Calculated properties

β-Si3N4(0001) with 6.0 NH2 and 6.0 NH per nm², etch step (*N)Si(OH)3 + H2O(g) + H2O(g) → *NH + H2O(g) + Si(OH)4(g) (H2O breaking the last Si-N back bond, with a second H2O as the proton's relay; once the site has reacted with 2 H2O), 1.50 nm² cell; rev-vdW-DF2//r2SCAN+rVV10 (remark: r2SCAN+rVV10 missed its lab check on barriers); activation barrier (from the adsorbed state): 1.79 eV; transition-state energy (relative to the separated reactants): 0.58 eV; reverse barrier (from the adsorbed products): 2.03 eV
formation of solid tungsten from WBr5(g) and 5/3 (CH3)2NNH2(g) with evolution of 5/3 CH3NCH2(g), 5/6 N2(g) and 5 HBr(g); ωB97M(2) with measured sublimation enthalpies (remark: the same calculation in ωB97M-V missed its lab check); reaction enthalpy at 298 K: 0.78 eV
aqueous-phase scission of the silicon–nitrogen bond in Si(CH3)3-NHSiH3 (a molecular model for SiCN) by the H2PO4⁻ ion, 3 further explicit waters, etchant at 1 mol/L, direct path with no adduct; ωB97M-V/SMD//B3LYP-D4 (remark: this method missed its lab check); Gibbs energy of the reactant complex relative to the separated reactants (25 °C): 18.7 kJ/mol; Gibbs energy of the transition state relative to the separated reactants (Si-O forms and Si-N breaks, 25 °C): 84.7 kJ/mol; Gibbs energy of the product complex relative to the separated reactants (25 °C): -27.8 kJ/mol
In-Ga-Zn oxide (amorphous, 5:1:6 metal atomic ratio), Zn atom (bonded to 4 O; 3.37 Å from the defect) at an O vacancy with one H 2.6 Å away (charge -1; as H on metal; the missing O was bonded to 2 In and 2 Zn; the metals nearest to the vacant site are In at 1.6 Å, In at 1.9 Å, Zn at 2.6 Å, Zn at 2.7 Å and Zn at 2.9 Å); r2SCAN (remark: such values missed their lab check; a learned potential made the glass; it may ionize in a larger cell; metals trap two of the electrons, and in HSE06 such forms are almost never as stable as charge +1); quadrupole coupling C_Q of ⁶⁷Zn: 18.7 MHz; field-gradient asymmetry η: 0.84